| crystal | space group | theory | electrons per atom (filled shells, Ge 4p) | band centre from the Fermi level (filled shells, Ge 4p) [eV] |
|---|---|---|---|---|
| MgPdAgGe | F-43m | r²SCAN | 3.4 | -3.58 |